Crystal & Symmetry & Functional & Near-Fermi-level density of states (DOS, window half-width ≈ 0.4 eV) [states/eV per atom] \\
\hline
trigonal Ga$_2$NP & P3m1, No. 156 & PBEsol & 0.070 \\